First-principles data

1. bare Mo(110), ordered monolayer of the amine C18H39N (R-NH2 → RNH2*, R = octadecyl), 4.77 molecules per nm², 1 per cell: r2SCAN+rVV10 on rev-vdW-DF2 geometries (remark: not checked against measurements) reaction energy per molecule (from the uncoated surface and the gas, negative if favourable) -2.55 eV, work function of the uncoated surface 4.76 eV
2. the gas-phase reaction SiMe3(NHiPr) → SiMe3(NH2) + propene: r2SCAN-D4//PBE0-D3(BJ) (remark: not checked against measurements) reaction enthalpy at 298 K 67.5 kJ/mol
3. low-density a-InGaZnO$_{4}$ (ρ = 5.24 g/cm³), In atom (bonded to 5 O; 3.24 Å from the defect) at interstitial H (charge -1; as H on metal; nearest metals Zn at 1.8 Å, In at 1.9 Å, Zn at 2.7 Å, Ga at 2.7 Å and In at 2.8 Å): HSE06 on r2SCAN geometries (remark: such values missed their lab check, which had only other elements; a learned potential made the glass; usually not the lowest form at this charge; includes a lasting rearrangement of the glass) quadrupole coupling C_Q of ¹¹⁵In 234 MHz
4. reaction Ir(acac)3* → Ir(CH3C(O)CC(CH3)O)(acac)2* + H* on Ir(111) precovered with 3.7 NH per nm², 1.61 nm² cell, acac: acetylacetonate: RPBE//rev-vdW-DF2 (remark: the layer rearranges into a higher form than its reference, and a lower one may exist; the search may have missed a lower arrangement of the layer; it binds differently on the clean surface) energy of the transition state less that on the clean surface, both relative to the gas 1.34 eV
5. Ga-doped polar orthorhombic ZrO$_{2}$ (Pca2₁) with Ga on 6.25% of cation sites and charge-compensating vacancies on 1.56% of O sites, (111) film, equibiaxial strain 0%, one SQS realization, cell contents Zr$_{30}$Ga$_{2}$O$_{63}$: DFT-PBEsol (remark: not checked against measurements) mean static permittivity (at fixed strain) 29.2, static permittivity normal to the film (at fixed strain) 30.9, mean optical permittivity 5.44, static permittivity along the long axis a (at fixed strain) 22.5, static permittivity along b (at fixed strain) 29.2, static permittivity along the polar axis c (at fixed strain) 35.9
6. thermal RhAl ALD (substrate: Al/Rh-terminated RhAl(110), dose order: [RhCl(CO)2]2, AlCl3, H2), doses: 10 Pa for 2 s then 100 Pa for 10 s then 100 Pa for 10 s, with 5 s purges: a mean-field microkinetic model on RPBE//rev-vdW-DF2 (worse than guessing on published processes) (remark: this model missed its lab check; growth from the precursor alone may be false; the model has no sink for the precursor's carbon, so any that stays limits growth; self-limited growth, off the film's composition) net Al growth per cycle (100 °C) 0.00 atoms/nm², net Rh growth per cycle (100 °C) 0.95 atoms/nm², net Al growth per cycle (200 °C) 0.00 atoms/nm², net Rh growth per cycle (200 °C) 4.3 atoms/nm²
7. monoclinic ordered Ga$_{0.125}$Al$_{0.875}$N (Cm, no. 8), tantalum interstitial, ordered alloy: hybrid DFT (HSE06) (remark: a lower state may be missing; spin-orbit coupling matters here, and is left out; less sure for a partly filled d or f shell; an unsure finite-size correction; a charge may not be stable; the host's gap may be too narrow; the guest may have taken a host atom's site; this method missed its lab check) transition level above valence band (+5/+4) 1.38 eV, transition level below conduction band (+5/+4) 3.85 eV
8. bare TiN(100) slab, MoO2Cl2 adsorbed on a full inhibitor layer of butanal (bound by butanal → C4H7O* + ½ H2; 5.6 per nm²), supercell area 1.78 nm², p$_{gas}$ = 10 Pa: transition-state theory on r2SCAN+rVV10 (remark: not checked against measurements; it binds more strongly between the inhibitors; rates may be too high at low temperature; with estimated vibrations) log10 of the equilibrium fractional coverage by the intact molecule, ignoring reactions (400 °C) -8.9
9. gaseous WMe4, name: tetramethyltungsten: CCSD(T)//ωB97X-D3(BJ) (remark: not checked against measurements) vertical ionization energy 6.91 eV, adiabatic ionization energy 6.68 eV, adiabatic electron affinity 0.31 eV, anion vertical detachment energy 0.86 eV
10. the reaction CH3CH(CH3)NCHCNCH(CH3)CH3* → CH3CH(CH3)NCHCNC(CH3)CH3* + H* on Si-terminated NiSi2(111): harmonic transition-state theory on r2SCAN+rVV10//rev-vdW-DF2 (remark: the same calculation in rev-vdW-DF2 missed its lab check on barriers) log10 of the forward rate constant in s⁻¹ (200 °C) 7.3, log10 of the forward rate constant in s⁻¹ (300 °C) 8.3, log10 of the forward rate constant in s⁻¹ (400 °C) 9.0, log10 of the backward rate constant in s⁻¹ (300 °C, per site at unit coverages) 10.1
11. Ru(0001) (clean surface), (ethylcyclopentadienyl)(pyrrolyl)ruthenium adsorbed on a full inhibitor layer of aniline (bound by aniline → C6H6N* + ½ H2; 1.9 per nm²), less one molecule per cell,, surface cell area 1.57 nm²: rev-vdW-DF2//r2SCAN+rVV10 (remark: not checked against measurements) molecular adsorption energy (negative if bound) -3.29 eV
12. bare Si(100), with buckled dimers (p(2×2)) versus dried amorphous SiO2, with strained, exposed Si and 1.4 free OH per nm², initial uptake of SiHCl3 with no inhibitor, p$_{precursor}$ = 10 Pa: transition-state theory on optB88-vdW//r2SCAN+rVV10 (no better than guessing on published processes) (remark: r2SCAN+rVV10 missed its lab check on sticking probabilities; first steps on ideal surfaces, not a film's selectivity; one patch of a glass that a learned potential made; the limits are for a further step that takes 1 s or no time; the slab has a lower form; this approach missed its lab check on selectivity; uptake on dried SiO2 may be too high) lower limit of log10 of the uptake rate on bare Si over that on dried SiO2 (400 °C) 0.5, lower limit of log10 of the uptake rate on bare Si over that on dried SiO2 (500 °C) 0.5, lower limit of log10 of the uptake rate on bare Si over that on dried SiO2 (600 °C) 0.2, upper limit of log10 of the uptake rate on bare Si over that on dried SiO2 (400 °C) 3.4, upper limit of log10 of the uptake rate on bare Si over that on dried SiO2 (500 °C) 3.8, upper limit of log10 of the uptake rate on bare Si over that on dried SiO2 (600 °C) 3.1
13. 4H-SiC(0001) with 1 ML of OH (one atop each surface Si), Mo(CO)6 adsorbed, supercell area 0.98 nm², p$_{gas}$ = 10 Pa: transition-state theory on optB88-vdW//r2SCAN+rVV10 (remark: not checked against measurements; on the hexagonally stacked one of this polytype's two terraces) log10 of the equilibrium fractional coverage by the intact molecule, ignoring reactions (250 °C) -8.8
14. a 2-atom Cu cluster on monolayer 1T-SnS2, lowest flat-lying form: r2SCAN+rVV10 (remark: the flat form isn't level) shortest Cu-Cu distance within the cluster 2.38 Å, shortest distance to a surface S atom 2.20 Å, net Bader charge on the cluster 0.93 e, net Hirshfeld spin moment on the cluster 0.0 μB, adhesion energy against the free cluster frozen in this shape (positive if bound) 3.86 eV
15. gaseous SiMe3(NHtBu), name: (tert-butylamino)trimethylsilane: binary-encounter-Bethe (BEB) theory on Hartree-Fock orbitals with an ωB97M-V threshold (remark: not checked against measurements) electron-impact ionization rate coefficient (Maxwellian electrons, kT = 2 eV) 5.1e-16 m³/s, electron-impact ionization rate coefficient (Maxwellian electrons, kT = 3 eV) 4.1e-15 m³/s, electron-impact ionization rate coefficient (Maxwellian electrons, kT = 5 eV) 2.9e-14 m³/s, electron-impact ionization rate coefficient (Maxwellian electrons, kT = 10 eV) 1.6e-13 m³/s
16. H transfer from adsorbed CH$_{3}$NCH to the Ni/Si-terminated NiSi(010) surface (unit cell with b < a < c) to give CH$_{2}$NCH* and H*: harmonic transition-state theory on optB88-vdW//rev-vdW-DF2 (remark: the same calculation in rev-vdW-DF2 missed its lab check on barriers) log10 of the forward rate constant in s⁻¹ (200 °C) 5.1, log10 of the forward rate constant in s⁻¹ (300 °C) 6.3, log10 of the forward rate constant in s⁻¹ (400 °C) 7.1, log10 of the backward rate constant in s⁻¹ (300 °C, per site at unit coverages) 7.2
17. reaction AlCpCl2* → AlCpCl* + Cl* on Al/Ir-terminated IrAl(110): harmonic transition-state theory on rev-vdW-DF2 (remark: this method missed its lab check on barriers; the saddle has no imaginary mode on a rigid slab) log10 of the forward rate constant in s⁻¹ (200 °C) 8.8, log10 of the forward rate constant in s⁻¹ (300 °C) 9.4, log10 of the forward rate constant in s⁻¹ (400 °C) 9.8, log10 of the backward rate constant in s⁻¹ (300 °C, per site at unit coverages) 9.0, log10 of the reaction probability per collision from the gas (300 °C) 0.0
18. W(110) (clean surface), reaction MoCl5 → MoCl4* + Cl* at a full inhibitor layer of 1,3-diisopropylimidazol-2-ylidene (bound by IiPr → C9H15N2* + ½ H2; 1.3 per nm²), supercell area 1.48 nm², p$_{gas}$ = 10 Pa: transition-state theory on rev-vdW-DF2//r2SCAN+rVV10 (remark: not checked against measurements; an unconfirmed saddle; other bonds change too; the inhibitors move aside, over an unknown barrier; with estimated vibrations) log10 of the reverse rate constant in s⁻¹ (400 °C) 7.9
19. a single Ir adatom on bare NiAl(110): r2SCAN+rVV10 (remark: this method missed its lab check on metal adatoms) adsorption energy from the free atom (negative if bound) -5.698 eV
20. dried a-SiO$_{2}$ slab with a free OH coverage of 1.4 nm⁻² and strained Si exposed at the surface, surface Si atom (bonded to 4 O, and to O of the adsorbate; 1.0 Å below the adsorbate-free surface's top heavy atom) beside intact adsorbed AlMe2(OiPr), θ = 0.69 nm⁻²: HSE06 ΔSCF on r2SCAN+rVV10 geometries (remark: its lab check passed, but had no case like this; one small patch, and a learned potential made the glass; the surface is metastable, as it has a lower form; at best metastable, as a reacted form is lower) core-level Si 2p3/2 binding energy (from the vacuum level of the adsorbate-free surface, calibrated to one measured line) 109.10 eV, core-level Si 2p3/2 binding-energy shift (relative to the substrate's own line) 0.25 eV
21. B20 RhSn, at the r2SCAN equilibrium geometry: DFT-PBEsol ballistic conductance per area (across the (001) plane) 0.160 ×10¹⁵ S/m², ballistic conductance per area (across the (110) plane) 0.161 ×10¹⁵ S/m², ballistic conductance per area (across the (111) plane) 0.163 ×10¹⁵ S/m²
22. diffusion of the Sc vacancy along the coincidence interface of Al3Sc(111) with Si-terminated 3C-SiC(111), surface cell ratio 4:13, misorientation 13.9°, ε1 = 4.1% and ε2 = 4.1% in SiC: RPBE (remark: the same calculation in r2SCAN missed its lab check; an idealized interface) migration barrier (along [10-1]) 2.16 eV, migration barrier (along [-12-1]) 2.16 eV, migration barrier in the easiest direction minus the bulk's -1.07 eV, migration barrier in the easiest direction minus the bulk's, plus the segregation energy -1.46 eV
23. clean Si(100)-p(2×2) with buckled dimers, O atom (in C5O5W; bonded to C; O-C 1.14 Å) of reacted W(CO)6 (split into C5O5W (on Si) and CO (on Si)), θ = 0.85 nm⁻²: r2SCAN+rVV10 (remark: other products may be lower) height above the adsorbate-free surface's top heavy atom 3.6 Å
24. free-standing (001) slab of monoclinic (P21/c) ZrO$_{2}$ with 6 cation layers, with 1 × (2 N in place of 3 O) per side per cell, in-plane cell area 27 Å²: HSE06 on r2SCAN+rVV10 geometries (remark: this method missed its lab check; the k-mesh can miss a band edge) ionisation energy (from the bulk band edge, mean of both faces) 8.62 eV